the reaction HCOOH* → COOH* + H* on Mo(110) precovered with 7.1 F per nm², 1.12 nm² cell; harmonic transition-state theory on optB88-vdW//rev-vdW-DF2 (remark: the same calculation in rev-vdW-DF2 missed its lab check on clean surfaces' barriers; the barrier may be too high, as the path starts above the reactants' lowest state; the layer rearranges into a higher form than its reference, and a lower one may exist; any barrier to entering the layer is left out); log10 γ (reaction probability per gas-phase collision with the surface, no blocking by the layer, 300 °C): 0.0
the reaction Ru(EtCp)(dmpd)* → Ru(dmpd)* + (EtCp)* on Ru(0001) precovered with 1.3 (EtCp) per nm², 1.59 nm² cell, dmpd: 2,4-dimethylpentadienyl; harmonic transition-state theory on r²SCAN+rVV10//rev-vdW-DF2 (remark: the same calculation in rev-vdW-DF2 missed its lab check on clean surfaces' barriers; any barrier to entering the layer is left out; DFT didn't follow the whole path; the saddle is mainly another motion than the bond's breaking; may be too fast, as any rise to the separated fragments isn't counted); log10 γ (reaction probability per gas-phase collision with the surface, no blocking by the layer, 300 °C): -1.7
C2H4* → CH2CH* + H* on Rh(111) precovered with 4.0 C/nm², supercell area of 1.01 nm²; harmonic transition-state theory on rev-vdW-DF2 (remark: this method missed its lab check on clean surfaces' barriers; any barrier to entering the layer is left out); log10 γ (reaction probability per gas-phase collision with the surface, no blocking by the layer, 300 °C): 0.0